Compound & Space group & System & Functional & Remark & Result \\
\hline
Y$_{5}$Si$_{3}$ & I4/mcm & neutral nitrogen at an interstitial site, calculated in a cell of 32 atoms & r2SCAN meta-GGA & - & density of states within about 0.4 eV of the Fermi level 0.892 states/eV per atom \\
GeSi$_{12}$C$_{3}$ & Cm & boron substitutional on carbon (site 1 of 3), on 1 of 6 sublattice sites & DFT (PBEsol) & - & lattice constant a 24.27 Å; lattice constant b 3.469 Å; lattice constant c 6.281 Å; mean distance from the doped site to its 4 nearest neighbours 2.029 Å; change in volume per atom 0.773 % \\
1T-titanium(IV) selenide & - & magnesium substitutional on titanium, on 1 of 9 sublattice sites & vdW-DF2 & doubtful: it includes the strain energy of another functional's geometry & substitution energy 1.51 eV \\
ScBiS$_{3}$ & P2$_{1}$/m & phosphorus substitutional on sulfur (next to 3 Bi), on 1 of 24 sublattice sites & AM05 & doubtful: it includes the strain energy of another functional's geometry & substitution energy 2.09 eV \\
UCuSb$_{2}$ & P4/nmm & - & HSE06 hybrid DFT & - & computed band gap 0.00 eV \\
ordered Cd$_{0.5}$Hg$_{0.5}$Te & P2$_{1}$/c & 2D sheet, number of layers: 2 & HSE12 & - & computed band gap 1.76 eV \\
LaNiRuGe$_{2}$ & F222 & - & HSE06 hybrid DFT & - & volume 17.9 Å³ per atom \\
Sr$_{2}$PtZn$_{7}$ & P-4m2 & - & optB88-vdW & - & density of states within about 0.4 eV of the Fermi level 0.473 states/eV per atom \\
(11-20)-oriented Nb$_{4}$AlGeC$_{2}$ surface & P-6m2 & 6.3 Å thick film & r2SCAN meta-GGA & - & mean distance to the nearest neighbour 2.246 Å; distance between the film's outermost nuclei 5.125 Å; shortest distance between two atoms 2.059 Å \\
TiSnS$_{3}$Se & Cm & 2D sheet, 1-layer & DFT-LDA & doubtful & work function 6.42 eV \\
GeSiN$_{2}$O & Pc & sulfur substitutional on nitrogen (site 1 of 4), on 1 of 16 sublattice sites & DFT (PBEsol) & - & net spin moment of the cell 0.917 μB; largest spin moment on one atom 0.165 μB \\
Au3Cu & Pm-3m & Ag substituting for Au, 1 in 24 & HSE06 hybrid DFT & - & density of states within about 0.4 eV of the Fermi level 0.238 states/eV per atom \\
Mg$_{12}$RhIn$_{3}$ & P4/mmm & thallium substitutional on indium (site 2 of 2), on 1 of 6 sublattice sites & r2SCAN meta-GGA & - & lattice constant a 4.422 Å; lattice constant c 17.16 Å; mean distance from the doped site to its 12 nearest neighbours 3.161 Å; change in volume per atom 0.148 % \\
ordered Bi$_{2}$S$_{0.5}$Te$_{2.5}$ & P1 & selenium substitutional on tellurium (site 5 of 5), on 1 of 15 sublattice sites & HSE06+D3(BJ) & - & computed widest gap near the Fermi level 0.944 eV; computed gap between filled and empty levels 0.944 eV \\
(11-20)-oriented FrScSe$_{2}$ surface & P6$_{3}$/mmc & 4.0 Å thick film & DFT (PBEsol) & - & ionization potential 4.84 eV \\
(0 1 0)-oriented Cr$_{4}$N surface & Fdd2 & 6.9 Å thick film & HSE06 hybrid DFT & - & work function 3.63 eV \\
MgZrRh & P4/nmm & indium substitutional on magnesium, on 1 of 18 sublattice sites & DFT (PBEsol) & - & substitution energy -0.18 eV \\
(1 0 0)-oriented Pt$_{4}$Pd$_{4}$Bi surface & I4/mmm & 8.5 Å thick film & r2SCAN meta-GGA & doubtful: the average over energy may be far from the value at the Fermi level itself, and can even change the other way & density of states within about 0.2 eV of the Fermi level 1.024 states/eV per atom \\
YRu$_{2}$Zn$_{2}$C & P4/mmm & neutral interstitial zinc, relative to the pure elements, supercell of 24 atoms & DFT (PBEsol) & - & defect formation energy 2.39 eV \\
In$_{3}$Al$_{4}$P$_{2}$As$_{5}$ & Cm & - & HSE06 hybrid DFT & - & computed widest gap near the Fermi level 2.023 eV; computed gap between filled and empty levels 2.023 eV \\
Zr$_{3}$NbAl$_{2}$C$_{2}$ & P3m1 & - & EV93 & - & density of states within about 0.2 eV of the Fermi level 0.382 states/eV per atom \\
ordered Pt$_{3}$Si$_{0.75}$Ge$_{0.25}$ & P-42m & - & DFT (PBEsol) & - & density of states within about 0.4 eV of the Fermi level 0.387 states/eV per atom; highest zone-centre vibration of the computed cell 407.7 cm⁻¹ \\
(1 1 0)-oriented IrPtSi surface & F-43m & 11.9 Å thick film & DFT (PBEsol) & - & computed band gap 0.00 eV \\
ordered GeS$_{1.5}$Se$_{0.5}$ & Cm & - & GW (G₀W₀@r²SCAN) & - & computed widest gap near the Fermi level 3.361 eV; computed gap between filled and empty levels 3.361 eV \\